DFT results

Compound & Symmetry & Theory & Plasma energy ħω_p [eV] & Fermi-surface rms average of vF [×10⁵ m/s] & ρ·λ [×10⁻¹⁶ Ω m²] & ħω_p,min [eV] & Largest principal value of ωp [eV] & ρλ product along the best axis [×10⁻¹⁶ Ω m²] \\
\hline
Y12Ni5Sn & Immm & r²SCAN & 1.67 & 1.73 & 33.2 & 1.61 & 1.75 & 31.2 \\
orthorhombic AgInGa & Pmmm, No. 47 & r²SCAN & 6.55 & 10.5 & 12.6 & 6.25 & 6.81 & 11.7 \\
monoclinic Sr4InP & C2/c, No. 15 & r²SCAN & 0.94 & 2.46 & 160 & 0.80 & 1.15 & 119 \\
tetragonal Ca2CrNi3P4 & P-4m2, No. 115 & r²SCAN & 3.08 & 3.86 & 24.6 & 1.91 & 3.53 & 19.6 \\
monoclinic Ca3Ag3In & C2/m, No. 12 & r²SCAN & 3.51 & 4.64 & 20.5 & 2.63 & 4.14 & 15.2 \\
tetragonal triiron aluminide & I4/mmm, No. 139 & r²SCAN & 6.20 & 5.82 & 9.07 & 6.15 & 6.30 & 8.67 \\
monoclinic Ti2Se3 & C2/c, No. 15 & r²SCAN & 1.48 & 2.22 & 54.1 & 1.18 & 1.77 & 37.6 \\
Mg2In & P-1 & r²SCAN & 7.53 & 11.3 & 10.3 & 7.35 & 7.69 & 9.76 \\
monoclinic Ti5WC5 & C2/m, No. 12 & r²SCAN & 3.72 & 3.74 & 14.7 & 3.36 & 3.95 & 12.8 \\
monoclinic LaMn10Si2 & C2, No. 5 & r²SCAN & 1.49 & 1.29 & 31.8 & 1.21 & 1.70 & 25.1 \\
tetragonal Nb3Fe2 & P4/mmm, No. 123 & r²SCAN & 4.57 & 3.92 & 10.5 & 3.43 & 5.05 & 8.61 \\
monoclinic Ba4PtSBr2 & P2/m, No. 10 & r²SCAN+rVV10 & 1.56 & 2.98 & 64.5 & 0.58 & 2.39 & 29.0 \\
Cu2Au8Ga & C2/m & r²SCAN & 6.88 & 10.4 & 11.2 & 6.72 & 7.00 & 10.6 \\
rhombohedral BaCuGe2 & R-3m, No. 166 & r²SCAN & 4.14 & 7.12 & 21.1 & 3.40 & 4.46 & 18.9 \\
Mg5In4 & I4/mmm & r²SCAN & 7.52 & 11.3 & 10.5 & 7.32 & 7.91 & 9.35 \\
orthorhombic Nb3GeB & Cmcm, No. 63 & r²SCAN & 2.88 & 3.95 & 25.0 & 2.74 & 2.98 & 23.8 \\